titanium disilicide (Fddd), Cr(Ti)
functional: optB86b-vdW on r2SCAN geometries
remark: not checked against measurements
heat of solution of chromium (references: bulk Cr and bulk Ti): 1.00 eV

additional iridium atom in the amorphous GeS2 matrix, q = 0, ensemble mean over amorphous models, lowest-energy site in each
functional: r2SCAN+rVV10 on r2SCAN geometries
remark: not checked against measurements; a learned potential made the glass; the guest binds to a flaw of the glass in some cells
solution energy with respect to elemental bulk Ir: -0.02 eV
E_sol vs. isolated Ir atom: -7.60 eV